DFT results

formula  space group  method  calculated bandgap [eV]
Fe2Se3S  P21  HSE06  1.57